Rh(111) bearing 1.0 terrace F per nm², etch step *RhF2 + *F → RhF3(g) (the Rh is an adatom, and takes F from the terrace), 0.99 nm² slab cell / r2SCAN+rVV10 (remark: r2SCAN+rVV10's magnetism here may be an artefact) / rhodium-fluorine distance in the transition-state geometry, for the bond that forms 2.40 Å / length of the shortest of 3 scissile Rh-F bonds in the transition-state geometry 2.59 Å / Rh–F separation at the saddle point (longest of 3 bonds broken in the reaction) 4.38 Å / lower limit of the imaginary vibrational frequency at the transition state 193 cm^-1
Si(100) 2×1 with both atoms of every dimer bearing one H, etch step (*Si)2(*SiH)SiF + H2O(g) → (*Si)(*SiH)SiF(OH) + *SiH (H2O breaking the Si-Si back bond), 1.18 nm² slab cell / rev-vdW-DF2//r2SCAN+rVV10 (remark: not checked against measurements) / adsorption energy E_ads prior to reaction, with negative values for exothermic adsorption -0.30 eV / reaction energy relative to the separated reactants -0.34 eV
Ge–Si oxidation by H₂O₂(aq) in SiGe modeled as the Ge(SiH₃)(OH)₂-SiH₃ cluster, 2 extra explicit H2O, [etchant] = 1 M, multistep oxidation pathway / ωB97M-V/SMD//B3LYP-D4 (remark: this method missed its lab check; ωB97M-V's barriers for Ge and SiGe are far above those from measured etch rates) / ΔG‡(25 °C, largest rise from reactants or any earlier minimum) 86.2 kJ mol⁻¹ / log10 of the reaction rate per bond in 1/s from the Eyring equation at 25 °C with 1 M etchant -2.3 / per-bond log_10(k_TST/L mol⁻¹ s⁻¹) at 25 °C in the dilute limit -2.3
a-SiO₂ slab with 4.1 surface OH per nm², reaction O-H* + Ru(EtCp)(dmpd) → O-Ru(EtCp)* + Hdmpd (Ru(EtCp)(dmpd) = (2,4-dimethylpentadienyl)(ethylcyclopentadienyl)ruthenium) at a full inhibitor layer of butylphosphonic acid (bound by BuPO3H2 + OH* → PC4H10O3* + H2O; 3.4 per nm²), less one molecule per cell,, 1.45 nm² slab cell, gas phase at 10 Pa / transition-state theory on rev-vdW-DF2//r2SCAN+rVV10 (remark: not checked against measurements; an unconfirmed saddle; one patch of a glass that a learned potential made; the slab has a lower form; with estimated vibrations) / log10 of the rate constant from the adsorbed state in s⁻¹ at 250 °C -3.8
gas-phase dissociative electron attachment e⁻ + WO2Et2 → WO2Et⁻ (rearranged) + C2H5 / B2GP-PLYP-D3(BJ)//ωB97X-D3(BJ) (remark: not checked against measurements) / thermochemical threshold Eth(0 K) 0.27 eV
amorphous ternary oxide containing gallium and zinc in a mole ratio of 1 to 1, metal atom (of those within 4 Å) whose 1s level changes most at interstitial H (charge +1) / r2SCAN (remark: such values missed their lab check; a learned potential made the glass; some sites include a lasting rearrangement of the glass) / mean absolute ⁷¹Ga quadrupolar coupling constant C_Q over 5 sites where that atom is Ga 15.7 MHz / lowest absolute value of e²qQ/h (C_Q) for ⁷¹Ga among 5 such sites occupied by gallium 4.7 MHz / greatest absolute value of e²qQ/h (C_Q) for ⁷¹Ga among 5 such sites occupied by gallium 24.7 MHz / std. dev. (1σ) of abs(C_Q) for ⁷¹Ga over 5 sites where the atom is Ga 7.7 MHz
polar orthorhombic (Pca21) HfO2 with Bi on 6.25% of the cation sites and compensating vacancies on 1.56% of the O sites, stress-free, one quasi-random Hf30Bi2O63 cell, lowest unconstrained path found for polarization reversal in 32 formula units / r2SCAN+rVV10 / average volume per cation in the transition-state structure 33.28 Å^3 / calculated band gap (at the transition state) 3.01 eV
gaseous Ni(CH2CHCH2)Cp, 10 Pa in 100 Pa of N2 / unimolecular rate theory on r2SCAN-D4//PBE0-D3(BJ) (remark: the same calculation in ωB97M-V missed its lab check on main-group rates; the fastest channel needs a change of spin, so may be far slower) / log10 of the upper limit to the total single-step unimolecular decomposition rate in s⁻¹ at 100 °C -21.0 / log10 of the upper limit to the total single-step unimolecular decomposition rate in s⁻¹ at 200 °C -12.4 / log10 of the upper limit to the total single-step unimolecular decomposition rate in s⁻¹ at 300 °C -6.8 / log10 of the upper limit to the total single-step unimolecular decomposition rate in s⁻¹ at 400 °C -2.9 / lower bound on decomposition temperature T_dec, defined by a total one-step unimolecular rate of 0.01 s⁻¹ 430 °C
hydroxylated monoclinic HfO2(-111), with 2.3 terminal OH and 2.3 bridging OH per nm², surface O atom (bonded to 2 Hf, and to Hf of the adsorbate; 0.6 Å below the adsorbate-free surface's top heavy atom) beside the adsorbed product of the step (O)2Hf(NMe2)2* + H2O → (O)2Hf(NMe2)(OH)* + HNMe2 (earlier: Hf(NMe2)4 binds at O-H and loses NMe2 as HNMe2, then the grafted group loses NMe2 as HNMe2 to another O-H), coverage 0.76 per nm² / r2SCAN on r2SCAN+rVV10 geometries (remark: the product may have lower forms) / Bader effective charge of oxygen in the ground state -1.28 e / QTAIM charge of O in the presence of the core hole, including the hole's charge -0.77 e
pseudomorphic Cu on Pt(110) / RPBE (remark: the same calculation in r2SCAN+rVV10 missed its lab check on wetting; two layers have merged into one denser, buckled layer) / formation energy per atom of monolayer 3 relative to the unstrained bulk metal -0.04 eV
freestanding Hf₀.₅Zr₀.₅O₂ membrane with (001) faces and 2 cation layers, derived from the tetragonal P42/nmc polymorph, indexed on a 3.6 × 3.6 × 5.2 Å cell, Hf and Zr in alternate planes, in-plane lattice relaxed, with areas as cut, bare, held to its symmetry / r2SCAN+rVV10 (remark: not checked against measurements) / parent bulk phase energy with the monoclinic (P21/c) bulk set to zero 94.5 meV per cation
Si₃H₈* on tetragonal MoSi₂(110) (Mo/Si termination) / detailed balance with unit sticking on RPBE//rev-vdW-DF2 (remark: the same calculation in rev-vdW-DF2 missed its lab check on binding energies; an adsorbate has partly split) / log10 k_des (s⁻¹) at 200 °C -0.2 / log10 k_des (s⁻¹) at 300 °C 3.2 / log10 k_des (s⁻¹) at 400 °C 5.5
Al (Fm-3m), unsupported (100) film with a thickness of 2.99 nm, made, 15 monolayers / r2SCAN / geometry-optimised interlayer separation (layers 1 and 2 from the top) 2.011 Å / geometry-optimised interlayer separation (layers 2 and 3 from the top) 2.007 Å / geometry-optimised interlayer separation (layers 3 and 4 from the top) 1.985 Å
surface step CH₃C(C)O(ads) → CH₃CC(ads) + O(ads) on CsCl-structured RuSi(110) with mixed Ru/Si termination / r2SCAN+rVV10//rev-vdW-DF2 (remark: the same calculation in rev-vdW-DF2 missed its lab check; the barrier may be far too high, as the path may not begin at the reactant's lowest pose) / activation energy from the adsorbed reactant 0.67 eV
stack of fcc copper (111) topped by C49-phase HfSi₂ (001), listed bottom to top, common cell with 19:4 surface unit cells, peak strain 1.9%, successive crystals' close-packed directions rotated 1° / r2SCAN (remark: an idealized interface) / σ_Bader(Cu, bottom) -1.9 e/nm² / net Bader charge per unit area of the upper HfSi₂ 1.9 e/nm²
hydrogenated amorphous silicon carbonitride (SiCN:H) with 39% H (modelled as Si36N22C28H54), one Kr atom, at one cell's bottleneck, centred 1.69 Å from the nearest atom of the undisturbed glass, closest contact Kr to H 2.72 Å / PBE0-D3(BJ) on r2SCAN+rVV10 geometries (remark: not checked against measurements; the glass is a bond-switching model) / energy barrier for permeation from the gas phase to the highest saddle point on the most favourable path through the glass 0.29 eV / percolation barrier for diffusion through the glass, measured from the deepest site 0.60 eV
ZrCl₄ adsorbed on OH-terminated 4H-SiC(0001), with one OH on each top Si atom, not dissociated, surface concentration 1.02E14 cm-2 / r2SCAN+rVV10 (remark: an idealized termination) / adsorption-induced deformation energy of the surface 0.02 eV / molecular deformation energy on adsorption 0.02 eV / interaction energy of adsorbate and substrate frozen in their adsorbed geometries -0.49 eV / nonlocal dispersion contribution to the adsorption energy -0.32 eV / ΔE_ZPE on adsorption 0.01 eV / highest-frequency harmonic mode of the adsorbate 423 cm^-1
gas-phase reaction SiMe4 + H2S → SiMe3(SH) + CH4 / r2SCAN-D4//PBE0-D3(BJ) (remark: not checked against measurements; the barrier from the reactants' complex may be much higher) / one-step enthalpic barrier at 298 K, measured from the isolated reactants 197.5 kJ mol⁻¹
gaseous HfCp(NMe2)2, name: (cyclopentadienyl)bis(dimethylamido)hafnium / ωB97X-D3(BJ) / lowest Hirshfeld spin population of any NMe2 ligand 0.02 / maximum Hirshfeld spin population on a single dimethylamido ligand 0.03
bare Mo(110), reaction Hf(NMe2)4 → C8H23HfN4* + H* (by C-H scission; Hf(NMe2)4 = tetrakis(dimethylamido)hafnium) at a full inhibitor layer of 3-hexyne (bound by hexyne → C6H9* + ½ H2; 3.3 per nm²), 1.54 nm² cell, gas at 10 Pa / transition-state theory on optB88-vdW//r2SCAN+rVV10 (remark: not checked against measurements; a product has no bond to the surface, and might desorb; with estimated vibrations) / log10 of the backward rate constant (s⁻¹) at 250 °C -2.5
Re adatom on free-standing graphene with a H-passivated six-atom pore (one ring missing), one H on each of the 6 rim atoms, transition state for permeation through the layer / r2SCAN+rVV10 / out-of-plane distance from the center plane of the sheet 0.75 Å / net Bader charge of Re 0.62 e / Hirshfeld atomic spin moment, Re 2.37 μ_B / total spin moment of the cell 3 μ_B / minimum Re–H distance 1.73 Å / minimum Re–C distance 2.01 Å
aqueous conversion of [Cu(NO2)(H2O)3] (roughly tetrahedral, singlet, ligand bound by 1 N) to [Cu(NO2)(H2O)2] (T-shaped, singlet, ligand bound by 1 N), balanced by liquid water; ligand, in any protonation state: nitrite / ωB97M-V/SMD//B3LYP-D4 with no outer waters (remark: not checked against measurements) / standard Gibbs free energy change at 25 °C -2.9 kJ mol⁻¹
polar orthorhombic HfO₂ (space group Pca2_1) with 12.5% of the cations replaced by Gd and 12.5% by Nb, fully relaxed, single Hf₂₄Gd₄Nb₄O₆₄ SQS / r2SCAN+rVV10 (remark: not checked against measurements; 4f levels left out) / calculated band gap (counting any defect levels) 3.45 eV
amorphous indium gallium zinc oxide with an atomic ratio of In:Ga:Zn = 1:2:1, Ga atom (bonded to 4 O at 1.85 to 1.89 Å), quenched structure 2, no defects / HSE06 on r2SCAN geometries (remark: such values missed their lab check; a learned potential made the glass) / C_Q (e²qQ/h) of ⁷¹Ga 14.7 MHz
Ru (0001), bare, bis(cyclopentadienyl)ruthenium adsorbed on a full inhibitor layer of pyridine (bound by pyridine → pyridine*; 2.5 per nm²), less one molecule per cell,, in-plane cell area 1.57 nm² / rev-vdW-DF2//r2SCAN+rVV10 (remark: not checked against measurements) / molecular E_ads, negative for exothermic adsorption -0.51 eV
hcp Ru(0001) / 7.1 Cl atoms per nm² / fcc Rh(111) junction, bottom-to-top order, ≤0.3% strain, close-packed directions aligned / r2SCAN (remark: an idealized interface) / chlorine net Bader charge per unit area -3.3 e/nm²
C in place of Si close to the boundary between the SiO₂ film and the 4H-SiC(1-100) substrate, 2.8 Å into the 4H-SiC from interface 1, at a site bonded to 4 C, Fermi level at the VBM of 4H-SiC, against graphite and Si / r2SCAN (remark: one site in one model; not converged with the cell's size; not checked against measurements) / defect formation energy E_f for q = -2 10.07 eV
Ne–Rh pair (neutral atoms, isolated), zero of energy at infinitely separated atoms, lowest electronic state obtained / scalar-relativistic Hartree-Fock (remark: not checked against measurements) / E_int at R = 1.1 Å 47.80 eV / E_int at R = 1.2 Å 31.20 eV / E_int at R = 1.3 Å 20.40 eV / E_int at R = 1.4 Å 13.43 eV / E_int at R = 1.5 Å 8.968 eV / E_int at R = 1.6 Å 6.004 eV
gaseous InCl(NEtMe)⁻, singlet, anion of: chloro(ethylmethylamido)indium / ωB97X-D3(BJ) / ZPE 2.981 eV
β-Si3N4(0001) with 6.0 OH and 6.0 NH per nm², reaction O-H* + MoCl5 → O-MoCl4* + HCl at a full inhibitor layer of (dimethylamino)trimethylsilane (bound by SiMe3(NMe2) + H* → SiC3H9* + C2H7N; 2.0 per nm²), less one molecule per cell,, 1.50 nm² cell, gas at 10 Pa / transition-state theory on rev-vdW-DF2//r2SCAN+rVV10 (remark: not checked against measurements; from a constrained structure, not a true saddle; the slab has a lower form; with estimated vibrations) / activation energy of the reaction from the adsorbed state, from the local Arrhenius slope at 400 °C 1.11 eV / log10 of the rate constant from the adsorbed state in s⁻¹ at 400 °C 4.9 / log10 of the backward rate constant (s⁻¹) at 400 °C 7.8 / log10 of the reaction probability per impingement at T = 400 °C -4.1
polar orthorhombic (Pca21) ZrO2 with La on 6.25% of the cation sites and Ta on 6.25% of the cation sites, stress-free, one quasi-random Zr28La2Ta2O64 cell / PBEsol (remark: not checked against measurements) / average ion-clamped dielectric constant ε∞ 5.54
Si₃N₄/Al₀.₂₅Ga₀.₇₅N structure with polar interfaces, Si atom (bonded to 4 N at 1.71 to 1.78 Å; 5.9 Å from the defect's centre; 5.0 Å into the amorphous Si3N4 from the interface at the N face (000-1) of Al0.25Ga0.75N) at interstitial H (charge +1; 1.5 Å into the amorphous Si3N4 from the interface at the metal face (0001) of Al0.25Ga0.75N) in a stack / HSE06 ΔSCF (remark: atoms' shifts narrowly missed their lab check; one small model of the interface; the frozen core made Si's shifts 12% too large in test molecules) / Si 2p binding energy shift relative to the average inside the defect-free amorphous Si₃N₄ 0.27 eV